compound  space group  case  functional  result
Ga3Al2P4Sb  R3m  -  GFN1-xTB (tight binding)  lowest q = 0 optical phonon frequency ν_opt (minus sign if imaginary) 27.75 1/cm
CuSn3O4  Amm2  on the lattice of CdSn3O4  rVV10  lowest q = 0 optical phonon frequency ν_opt (minus sign if imaginary) 63.43 1/cm
BaAg2S2  I41/amd  -  Hartree-Fock  lowest q = 0 optical phonon frequency ν_opt (minus sign if imaginary) 30.43 1/cm
CaPtP  P63/mmc  -  PBEsol  lowest q = 0 optical phonon frequency ν_opt (minus sign if imaginary) 58.24 1/cm; phonon-limited basal-plane resistivity at 300 K 19.04 μΩ cm; phonon-limited resistivity along the c axis at 300 K 180.4 μΩ cm; λep 0.618; electron mean free path λ (300 K) 5.072 nm
stannite Cu2HgSiTe4  I-42m  -  PBEsol  lowest q = 0 optical phonon frequency ν_opt (minus sign if imaginary) 35.74 1/cm
Ta2GaC MAX phase  P63/mmc  +1.2% uniaxial strain along [1-100]  HSE06  lowest q = 0 optical phonon frequency ν_opt (minus sign if imaginary) 64.00 1/cm
In2Ga3AlP6  Pmm2  -  r2SCAN  lowest q = 0 optical phonon frequency ν_opt (minus sign if imaginary) 60.10 1/cm; κl,avg (300 K) 31.84 W/(m·K); isotropic average of the lattice thermal conductivity tensor at 300 K in the absence of isotopic disorder 32.41 W/(m·K)
MgY3N  Pm-3m  +3% biaxial strain in the (001) plane  WC  lowest q = 0 optical phonon frequency ν_opt (minus sign if imaginary) 119.2 1/cm
Ba2Ag  P-3m1  -  HSE06  lowest q = 0 optical phonon frequency ν_opt (minus sign if imaginary) 52.68 1/cm
YSc3In2N6  P3m1  +1.5% biaxial strain in the (10-10) plane  r2SCAN  lowest q = 0 optical phonon frequency ν_opt (minus sign if imaginary) 70.80 1/cm
In5PAs4  I-4m2  +2.4% biaxial strain in the (001) plane  PBEsol  lowest q = 0 optical phonon frequency ν_opt (minus sign if imaginary) 43.73 1/cm
Sc6Ga2O  Fm-3m  -  PBEsol  lowest q = 0 optical phonon frequency ν_opt (minus sign if imaginary) 81.74 1/cm; λep 0.417; electron mean free path λ (300 K) 3.356 nm